Calculated properties

hexagonal Laves phase Os₂Zr, crystal structure from r2SCAN
functional: DFT-PBEsol
mean Fermi velocity vF: 2.85 ×10⁵ m/s